Calculated properties

At the hybrid DFT (HSE06) level, Ge substituting for P in In4NP2As [Pmm2] (1 in 8) shows an electronic density of states near the Fermi level (within about 0.4 eV) of 0.129 states/eV per atom. At the MGGAC level, BaKSb(1 1 0) [F4̄3m] (thickness t = 14.4 Å) shows an ionization potential (IP) of 3.3 eV. At the DFT (r2SCAN) level, V_Au× (8-fold site) in Au₅Ga₂LaSn [P4/mmm] (36 atoms per supercell, pure elements as reference) (remark: doubtful: a reported test of magnetic order or of stability may not show what is said of it) shows an E_f of 0.6 eV. According to LAK, Mg2Pt5P2 [P4/mmm] has an electronic density of states near the Fermi level (within about 0.4 eV) of 0.283 states/eV per atom. According to DFT (PBEsol), V_Fe× in Fe₄HfPd [F4̄3m] (cell size N_atoms = 24) has an electronic density of states near the Fermi level (within about 0.4 eV) of 1.057 states/eV per atom, a spin polarization around the Fermi energy of -19.95 %, a cell spin magnetic moment of 28.97 μ_B and a largest local spin magnetic moment μ_spin of 2.158 μ_B. According to hybrid DFT (HSE06), V_Sr× (14-fold site) in BiGa₅Sr₅ [P6̄m2] (33 atoms per supercell, pure elements as reference) (remark: doubtful: it includes the strain energy of another functional's geometry) has an E_f of 0.6 eV. According to AM05, La₆RhZn₂ [P6̄2m] has an electronic density of states near the Fermi level (within about 0.4 eV) of 1.312 states/eV per atom. According to vdW-DF2, Y_Te (site 3 of 3) in alpha-arsenic telluride (site fraction 1/18) (remark: doubtful: it includes the strain energy of another functional's geometry) has a substitution energy of -2.1 eV.